Simulation summary

K3MoO7P in C2/m
functional: DFT (r2SCAN)
calculated band gap: 3.71 eV

IKO3 in Cm
functional: hybrid DFT (HSE06)
calculated band gap: 3.95 eV
observed: IKO3 (P1): optical gap = 4.02 eV (single crystal, 298 K, optical absorption edge)

Pr5Pt7Sr2 in Pnma
functional: r2SCAN+rVV10
remark: 4f levels left out
calculated band gap: 0.00 eV

BaCuScSe3 in Cmcm
functional: an optimally tuned hybrid with spin-orbit coupling
calculated band gap: 1.79 eV

CsGe3NbO9 in R32
functional: DFT (r2SCAN)
calculated band gap: 4.42 eV

Li2O6TeW in P31c
functional: hybrid DFT (HSE06)
calculated band gap: 4.47 eV

NiCrO4 in P2/c
functional: r2SCAN+rVV10
calculated band gap: 0.23 eV

BaP8 in C2/m
functional: DFT (r2SCAN)
calculated band gap: 0.00 eV